[r2SCAN+rVV10] tetragonal CaNiRuGe2 (I-4m2): electronic DOS in a window of about ±0.4 eV centered on the Fermi energy = 0.395 states/eV per atom
[PBEsol] tetragonal MgY3Si2 (P4/mmm): electronic DOS in a window of about ±0.4 eV centered on the Fermi energy = 0.860 states/eV per atom, highest zone-center phonon frequency of the computed cell = 244.2 cm^-1
[optB88-vdW+U] tetragonal SrCoCu2O4 (P4/mmm): electronic DOS in a window of about ±0.4 eV centered on the Fermi energy = 0.246 states/eV per atom, degree of spin polarisation around EF = 43.68 %, maximum spin magnetic moment on a single atom = 2.378 μB
[HSE06] orthorhombic Ti2IrSi2 (Immm): electronic DOS in a window of about ±0.4 eV centered on the Fermi energy = 0.544 states/eV per atom
[r2SCAN] Sn3TaSe6Te2 (P2/m): electronic DOS in a window of about ±0.4 eV centered on the Fermi energy = 0.223 states/eV per atom
[r2SCAN] orthorhombic ZrAgIn (Cmcm): electronic DOS in a window of about ±0.4 eV centered on the Fermi energy = 0.643 states/eV per atom
[r2SCAN] tetragonal TaV7W2Cr2 (I4mm): electronic DOS in a window of about ±0.4 eV centered on the Fermi energy = 1.171 states/eV per atom, highest zone-center phonon frequency of the computed cell = 294.8 cm^-1, ΔH_mix relative to Ta4WCr (P4/mmm) and V4WCr (P4/mmm) = 13.96 meV per atom
[r2SCAN+rVV10+SOC] orthorhombic MgAl3 (Fmmm): electronic DOS in a window of about ±0.4 eV centered on the Fermi energy = 0.361 states/eV per atom
[r2SCAN] monoclinic Y3Sb2Se (C2/m): electronic DOS in a window of about ±0.4 eV centered on the Fermi energy = 0.311 states/eV per atom
[PBEsol] tetragonal Sr4CoAu (P4/mmm): electronic DOS in a window of about ±0.4 eV centered on the Fermi energy = 1.199 states/eV per atom
[PBEsol] Ba2PtZnSb2 (Amm2): electronic DOS in a window of about ±0.4 eV centered on the Fermi energy = 0.507 states/eV per atom, highest zone-center phonon frequency of the computed cell = 182.5 cm^-1
[rVV10] trigonal PtTiNb2S8 (P3m1), (0001)-plane biaxial strain: -1.2%: electronic DOS in a window of about ±0.4 eV centered on the Fermi energy = 0.387 states/eV per atom, energy relative to the unstrained structure = 3.052 meV per atom, mean in-plane stress σ∥ (positive = tensile) = -2.147 GPa